W₃AlC₂ [No. 194], Cr on the W site (3-fold site), Cr doping level: 16.7%; GGA-PBEsol; electronic density of states near the Fermi level (within about 0.4 eV) 0.669 states/eV per atom
Ta₃SiC₄ [No. 215], neutral Si-site vacancy, 32-atom supercell; GGA-PBEsol; electronic density of states near the Fermi level (within about 0.4 eV) 0.471 states/eV per atom
PdPb₂ [No. 140]; GGA-PBE; electronic density of states near the Fermi level (within about 0.4 eV) 0.492 states/eV per atom
LaPd₅ [No. 191], neutral Pd-site vacancy (8-fold site), 36-atom supercell; rev-vdW-DF2; electronic density of states near the Fermi level (within about 0.4 eV) 0.698 states/eV per atom
TlBPAs [R3m], Ge substituting for As, 25% Ge; GGA-PBE; electronic density of states near the Fermi level (within about 0.4 eV) 0.174 states/eV per atom
ThAu2Al2 [P4/nmm]; GGA-PBEsol; electronic density of states near the Fermi level (within about 0.4 eV) 0.420 states/eV per atom
RhAuPb₄ [No. 97]; GGA-PBE; electronic density of states near the Fermi level (within about 0.4 eV) 0.498 states/eV per atom
NiCuZn₂ [No. 47], in-plane biaxial strain of -2.4%, (010)-oriented, i.e. {001} in the tetragonal setting; GGA-PBE; electronic density of states near the Fermi level (within about 0.4 eV) 0.384 states/eV per atom
MnNiP [P-62m]; GGA-PBE; electronic density of states near the Fermi level (within about 0.4 eV) 0.631 states/eV per atom; spin polarisation near the Fermi level -48.47 %; largest atomic spin magnetic moment 2.203 μB
Ir2Zn11 [I-43m], neutral Ir vacancy, 26-atom cell; GGA-PBEsol; electronic density of states near the Fermi level (within about 0.4 eV) 0.263 states/eV per atom
Nb₂FeNiS₂ [No. 6], Sb on the Nb site (site 2 of 2), Sb doping level: 12.5%; WC (remark: doubtful); electronic density of states near the Fermi level (within about 0.4 eV) 0.520 states/eV per atom
CoNiSi4 [Fddd], neutral Ni vacancy, 24-atom cell; GGA-PBE; electronic density of states near the Fermi level (within about 0.4 eV) 0.253 states/eV per atom